Computed values

[LAK] KEuPSe₄ (space group P2₁/m, #11): Eu spin magnetic moment m_s = 6.89 Bohr magnetons